Simulation summary

Compound  System  Method  Remark  Calculated mean energy of the minority-spin V d level in the gap (above the valence band edge) [eV]  Calculated bottom of the minority-spin V d level in the gap (above the valence band edge) [eV]  Calculated top of the minority-spin V d level in the gap (above the valence band edge) [eV]  Filling of the minority-spin V d level in the gap [%]  Share on V of the minority-spin V d level in the gap [%]
HfS₂ (P-3m1) with V replacing 4.17% of the Hf atoms, i.e. 6.2×10²⁰ V atoms per cm³  bulk layered material, ordered neutral dopants, lattice constants fixed at pristine r2SCAN+rVV10 values, SOC neglected  r2SCAN on r2SCAN+rVV10 geometries  not checked against measurements  1.27  1.17  1.30  0.0  67